DFT results

monoclinic FeRhCaAsP (C2)
functional: PBEsol+DMFT
largest lasting magnetic moment of any d shell in the paramagnetic regime: 0.555 Bohr magnetons
maximum equal-time d-shell moment: 1.810 Bohr magnetons
mass enhancement factor: 1.460

cubic Co4RhTi (F-43m), neutral antisite Rh on the Ti sublattice (Rh_Ti), 24-atom simulation cell
functional: r2SCAN meta-GGA
remark: doubtful
average DOS within approximately ±0.4 eV of the Fermi level: 0.907 states/eV per atom
spin polarisation in the vicinity of the Fermi level: -59.49 %
total spin magnetic moment of the cell: 29.81 Bohr magnetons
max. atomic spin moment m_s: 1.886 Bohr magnetons

monoclinic Ru5MoW2Ta2 (P2/m), neutral Ru vacancy defect (v_Ru) (next to 2 Mo, 5 Ru, 2 Ta and 4 W), 30-atom supercell, referenced to the pure elements
functional: r2SCAN+SOC
remark: doubtful: it includes the strain energy of another functional's geometry
defect formation enthalpy ΔH_f: 2.48 eV

rhombohedral Al4Co3 (R-3m)
functional: PBEsol+DMFT
largest lasting magnetic moment of any d shell in the paramagnetic regime: 0.163 Bohr magnetons
maximum equal-time d-shell moment: 1.338 Bohr magnetons
mass enhancement factor: 1.344

kesterite-type ZnCu2GeTe4, Re substituting for Cu (Re_Cu) (site 2 of 2), 1-in-8 replacement
functional: r2SCAN meta-GGA
substitution energy: 3.16 eV

tetragonal MnRb2Br4 (I4/mmm), Cs substituting for Rb (Cs_Rb), 1-in-8 replacement
functional: r2SCAN meta-GGA
substitution energy: -0.13 eV

Ba2Pb2Hf3ZrO12 (P-4m2)
functional: GW (G0W0@HSE06)
calculated bandgap energy: 4.12 eV

NaLuRuH6 (F-43m), neutral He interstitial, 36-atom cell, from the pure elements
functional: MS-PBEl
defect formation enthalpy ΔH_f: 1.42 eV

rhombohedral In2Pd3S2 (R-3m), N substituting for S (N_S), 1-in-8 replacement
functional: r2SCAN meta-GGA
unit-cell edge length a: 5.767 Å
lattice parameter c: 13.55 Å
average distance from the dopant site to its 3 nearest neighbors: 2.044 Å
per-atom volume change ΔV/V_0: -1.843 %

orthorhombic GaMg (Cmcm)
functional: TM
average DOS within approximately ±0.2 eV of the Fermi level: 0.309 states/eV per atom
mean Fermi velocity ⟨v_F⟩: 9.632 10⁵ m/s

(010) monoclinic Cu2NiTi surface (P21/m), slab thickness = 5.6 Å
functional: r2SCAN+rVV10
surface energy per unit area: 2.28 J/m2

natisite-type TiNa2GeO5, Sb substituting for Ge (Sb_Ge), 1-in-4 replacement
functional: optB86b-vdW
total spin magnetic moment of the cell: 0.999 Bohr magnetons
max. atomic spin moment m_s: 0.175 Bohr magnetons